DFT results

When the product complex (PC) for the ligand exchange Hf(CH3)I3(g) + Al(CH3)3(g) → Hf(CH3)2I2(g) + Al(CH3)2I(g) (multiplicity = 1) is calculated with ωB97M-V//ωB97X-D3(BJ) (remark: not checked against measurements), the enthalpy at 298 K with respect to the infinitely separated reactants is -59.1 kJ mol⁻¹.